Calculated properties

## CaAg4ZnGa2 (R-3m), (10-10) surface plane, slab thickness = 6.4 Å
hybrid DFT (HSE06) results
calculated band gap: 0.00 eV